Simulation summary

compound; space group; case; theory; lowest photon energy hν with α ≥ 10 μm⁻¹ [eV]; reflectance at 589 nm [%]; index of refraction n for 589 nm light; k at 589 nm; index of refraction n for 193 nm light; k at 193 nm; measured
CaNbVO6; Cm; +1.5% shear strain between [010] and [100]; r²SCAN; 3.070; 17.08; 2.409; 0.000; 2.028; 1.258; -
BNH5I; Cmc2_1; -; r2SCAN+rVV10; 5.350; 8.919; 1.852; 0.000; 2.633; 0.439; -
CaTiP2O8; C2/m; -; CAM-B3LYP; 7.782; 6.013; 1.650; 0.000; 1.839; 0.000; -
SnZnSi2O6; R3; -; rev-vdW-DF2; 3.047; 13.26; 2.145; 0.000; 2.050; 0.789; -
SrZnF4; I41/a; +1% biaxial strain in the (100) plane; GGA-PBEsol; 6.159; 4.567; 1.544; 0.000; 1.731; 0.179; unstrained SrZnF4 (I41/a): refractive index 1.455 (at 589 nm, mean index of uniaxial crystal)
Ta2O5; Pnma; on the lattice of V2O5; r²SCAN; 4.495; 14.07; 2.200; 0.000; 2.220; 1.006; unstrained Ta2O5 (phase not stated): refractive index 2.28 (at 400 nm)
Al2B6N5P3; P3m1; -; r²SCAN; 3.743; 21.29; 2.713; 0.021; 3.068; 1.351; -
Li2BaSiO4; I-42m; +2% biaxial strain in the (100) plane; r²SCAN; 6.613; 7.472; 1.752; 0.000; 2.186; 0.104; -
In4AlP3As2; Imm2; -; GGA-PBEsol; 1.921; 40.53; 4.352; 0.792; 1.096; 2.497; -
Ba2SbAsO6; Cm; -; B3PW91; 2.378; 18.99; 2.542; 0.072; 2.020; 0.562; -
Hf2ZrPbO8; P-42m; -; DD-PBE0; 4.178; 14.93; 2.260; 0.000; 2.571; 0.262; -
BeMg2SeTe2; Imm2; +2.4% biaxial strain in the (010) plane, other dimensions held; r²SCAN; 3.925; 18.79; 2.530; 0.000; 1.932; 2.328; -